According to PBEsol, Cr(Fe) (site 2 of 2) in Fe6PtPd (P4/mmm) (1 out of 24) (remark: doubtful) has a density of states within about 0.4 eV of the Fermi level of 1.100 states/eV per atom, a spin polarisation near the Fermi level of -36.87 %, a net spin moment of the cell of 59 μB and a largest spin moment on one atom of 2.667 μB.
According to LDA, AlW2Mo3 (Pm) has a density of states within about 0.4 eV of the Fermi level of 0.560 states/eV per atom.
At the PBE level, WSiC2 (P3m1) shows a density of states within about 0.4 eV of the Fermi level of 0.331 states/eV per atom.
At the PBEsol level, Zr(Nb) (6-fold site) in Nb4InC3 (P63/mmc) (Zr doping level: 4.17%) shows a density of states within about 0.4 eV of the Fermi level of 0.257 states/eV per atom.
At the PBEsol level, Fe3NiB2 (Fmm2) shows a density of states within about 0.4 eV of the Fermi level of 0.778 states/eV per atom, a spin polarisation near the Fermi level of -20.49 % and a largest spin moment on one atom of 1.974 μB.
At the LDA level, Au(Ag) in AgAl (R-3m) (1 out of 16) shows a density of states within about 0.4 eV of the Fermi level of 0.335 states/eV per atom.
According to PBEsol, WC-type NbN (P-6m2) (ε_biaxial = -0.5%, strain plane (0001)) has a density of states within about 0.4 eV of the Fermi level of 0.132 states/eV per atom.
According to PBE, ordered TiGe0.5Si1.5 (C2) has a density of states within about 0.4 eV of the Fermi level of 0.366 states/eV per atom.
According to r²SCAN, neutral Li(i) in zinc-blende Sn0.5Ge0.5 (32-atom host supercell) has a density of states within about 0.4 eV of the Fermi level of 0.122 states/eV per atom.
At the PBEsol level, Cd3S2Te (C2/m) shows a density of states within about 0.4 eV of the Fermi level of 0.151 states/eV per atom.
According to r²SCAN, Hf2Zr2C3 (R3m) has a density of states within about 0.4 eV of the Fermi level of 0.337 states/eV per atom.
According to PBEsol, Ga3NPAs (P3m1) has a density of states within about 0.4 eV of the Fermi level of 0.084 states/eV per atom.
At the GFN1-xTB (tight binding) level, NbMoW2Se8 (Pmm2) shows a density of states within about 0.4 eV of the Fermi level of 0.300 states/eV per atom, a shear modulus (Hill average) of 29.72 GPa, a Young's modulus (Hill average) of 74.87 GPa, a highest zone-centre vibration of the computed cell of 299.9 cm⁻¹, an energy of mixing from NbMo3Se8 and NbW3Se8 in the Pmm2 structure of 2.583 meV/atom and a Poisson's ratio (Hill average) of 0.260.
According to PBEsol, V substituting for Ti (next to 6 N) in Ti2Nb2CN3 (Pmmm) (1 in 8) has a density of states within about 0.4 eV of the Fermi level of 0.442 states/eV per atom, a spin polarisation near the Fermi level of 5.35 %, a net spin moment of the cell of 1.189 μB and a largest spin moment on one atom of 1.040 μB.
At the r²SCAN level, a neutral Al vacancy (site 5 of 6) in Ta2NbWAl12 (Pmmm) (32-atom cell) shows a density of states within about 0.4 eV of the Fermi level of 0.194 states/eV per atom.
At the PBEsol level, ScTe (P63/mmc) shows a density of states within about 0.4 eV of the Fermi level of 0.561 states/eV per atom.